Calculations on an O atom (neighbours Ga at 1.82 Å (which has 4 O), Ga at 1.89 Å (4 O), In at 2.18 Å (6 O); 2.99 Å from the defect) at an O vacancy holding one H (charge +1; as H on metal; the missing O was bonded to 1 Ga and 2 Zn; nearest metals Ga at 1.7 Å, Zn at 2.0 Å, Ga at 3.0 Å, Zn at 3.1 Å and Ga at 3.7 Å) in amorphous InGaZnO4 of low density (5.53 g/cm³) with r²SCAN (remark: not checked against measurements; a learned potential made the glass; without the cell's charged background, about 0.2 eV higher per unit of positive charge; with the core hole its sign may differ) yield an initial-state O 1s binding energy relative to the average for oxygen in the defect-free film of 0.18 eV and an O 1s binding energy shift without final-state effects, relative to the same atom in the absence of the defect of 0.27 eV.